{"compound": "niobium telluride NbTe5", "space_group": "Cmcm, #63", "system": "neutral Nb interstitial, Nb-rich limit, 36-atom supercell", "method": "rev-vdW-DF2", "remark": "doubtful: it includes the strain energy of another functional's geometry", "E_form [eV]": 0.42}
{"compound": "platinum titanium niobium sulfide PtTiNb2S8", "space_group": "P3m1, #156", "system": "neutral vacant Nb site (site 1 of 2), 36-atom supercell, elemental reference states", "method": "LDA", "remark": "doubtful: it includes the strain energy of another functional's geometry", "E_form [eV]": 5.41}
{"compound": "La2PbI2", "space_group": "R-3m", "system": "neutral Pb vacancy, 35-atom cell, from the pure elements", "method": "PET-OMat-S+D3(BJ) (machine-learned potential)", "E_form [eV]": 2.30}
{"compound": "Ti3GeN", "space_group": "Cmcm, #63", "system": "neutral vacant Ti site (14-fold site), 30-atom supercell, elemental reference states", "method": "r2SCAN+D3(BJ)", "E_form [eV]": 3.52}